Computed values

LAK + Landauer transport gives Ta at the Σ9 symmetric tilt GB in fcc Rh with boundary plane (221) and tilt axis [1-10] (substituting for Rh, 2.31 solute atoms per nm²) (remark: the same calculation in r2SCAN missed its lab check on pure metals' clean boundaries; may not be converged) a ΔRA relative to the clean boundary of 0.116 fΩ m², an area-normalized resistance of 0.513 fΩ m², a mean electron reflection probability of 53.8 % and a Landauer G/A of 1.050 ×10¹⁵ S/m².

PBEsol+SOC + Landauer transport predicts that O at the Σ5 (001) twist grain boundary in fcc Ir (substituting for Ir, 2.71 solute atoms per nm²) (remark: the same calculation in r2SCAN missed its lab check on pure metals' clean boundaries; may not be converged) has a ΔRA relative to the clean boundary of 0.182 fΩ m², an area-normalized resistance of 0.794 fΩ m², a mean electron reflection probability of 60.4 % and a Landauer G/A of 0.7609 ×10¹⁵ S/m².

r²SCAN + Landauer transport predicts that Ag in the core of the Σ5 (001) CSL twist boundary in bcc Mo (substituting for Mo, 2.01 solute atoms per nm²) (remark: this method missed its lab check on pure metals' clean boundaries; may not be converged) has a ΔRA relative to the clean boundary of 0.16 fΩ m², an area-normalized resistance of 1.27 fΩ m², a mean electron reflection probability of 61.1 % and a Landauer G/A of 0.4801 ×10¹⁵ S/m².

PBEsol + Landauer transport predicts that Ni at the Σ3 (111)[1-10] symmetric tilt grain boundary (coherent twin) in fcc Cu (substituting for Cu, 1.51 solute atoms per nm²) (remark: the same calculation in r2SCAN missed its lab check on pure metals' clean boundaries; the solute hardly binds there; the solute's site lies off the boundary plane; may not be converged) has a ΔRA relative to the clean boundary of 0.0386 fΩ m², an area-normalized resistance of 0.0653 fΩ m², a mean electron reflection probability of 6.78 % and a Landauer G/A of 1.039 ×10¹⁵ S/m².

PBEsol + Landauer transport gives θ-CuAl$_2$ (211) twin boundary with Ta replacing Al (1.36 solute atoms per nm²) (remark: the same calculation in r2SCAN missed its lab check on pure metals' clean boundaries; may include another fault beside the boundary; may not be converged) a ΔRA relative to the clean boundary of 0.12 fΩ m², an area-normalized resistance of 0.987 fΩ m², a mean electron reflection probability of 49.4 % and a Landauer G/A of 0.5001 ×10¹⁵ S/m².

r²SCAN + Landauer transport gives Ti-for-Al substitution at the Σ7 [-111] (321) symmetrical tilt GB of NiAl (CsCl prototype) (3.26 solute atoms per nm²) (remark: this method missed its lab check on pure metals' clean boundaries; may not be converged) a ΔRA relative to the clean boundary of 0.337 fΩ m², an area-normalized resistance of 1.08 fΩ m², a mean electron reflection probability of 52.9 % and a Landauer G/A of 0.4921 ×10¹⁵ S/m².

r²SCAN + Landauer transport predicts that Mo substituting for Si at the (131) twin boundary in C54 TiSi$_2$ (2.74 solute atoms per nm², with a the shortest axis and c the longest) (remark: this method missed its lab check on pure metals' clean boundaries; may not be converged) has a ΔRA relative to the clean boundary of 0.37 fΩ m², an area-normalized resistance of 2.31 fΩ m², a mean electron reflection probability of 59.1 % and a Landauer G/A of 0.2552 ×10¹⁵ S/m².

LAK + Landauer transport predicts that Ag at a (20-21)[1-210] STGB in hcp Ru (substituting for Ru, 1.39 solute atoms per nm²) (remark: the same calculation in r2SCAN missed its lab check on pure metals' clean boundaries; may not be converged) has a ΔRA relative to the clean boundary of 0.065 fΩ m², an area-normalized resistance of 0.531 fΩ m², a mean electron reflection probability of 44.5 % and a Landauer G/A of 0.8369 ×10¹⁵ S/m².